Simulation summary

crystal	space group	system	method	result
ScAu2Zn	Fm-3m	(110) slab, 4.6 Å thick	HISS	density of states within about 0.2 eV of the Fermi energy 0.436 states/eV per atom
Ti3GeC	Cmcm	(110) slab, 6.0 Å thick	HSEsol	WF 3.54 eV
RuSeTe	P21/c	(010) surface, 12.3 Å film	HSE06	ionisation energy 5.12 eV
Sr2Rh	Fm-3m	-	HISS	density of states within about 0.2 eV of the Fermi energy 0.797 states/eV per atom; average v_F 4.119 10⁵ m/s